monoclinic TlRuO4 (space group P2) by r2SCAN => ΔEf -0.93 eV atom⁻¹
trigonal Ti14W6N21 (space group P-31m), without spin polarization by r2SCAN => ΔEf -1.43 eV atom⁻¹
Co5Ni (space group P-62m) by r2SCAN => ΔEf 0.01 eV atom⁻¹
Zn4HfN4 (space group C2/c) by r2SCAN => ΔEf -0.53 eV atom⁻¹
HfNb3Fe4Al16 (space group P4/mmm) by r2SCAN => ΔEf -0.36 eV atom⁻¹
monoclinic titanium dioxide (space group P21/c) by r2SCAN => ΔEf -3.31 eV atom⁻¹; vs measured: TiO2 (phase not stated): formation enthalpy = -912 kJ/mol (298 K)
Sr2HgPb (space group Fm-3m) by r2SCAN+rVV10 => ΔEf -0.73 eV atom⁻¹
tetragonal Ba2SnSiAs4 (space group I-42m) by r2SCAN+rVV10 => ΔEf -0.76 eV atom⁻¹